PBEsol predicts that TaMoC₂ (R3m) has a resistivity ρ at 300 K of 23.1 μΩ-cm. PBEsol gives NbCd₂Ag (P4/mmm) a resistivity ρ at 300 K of 15.5 μΩ-cm.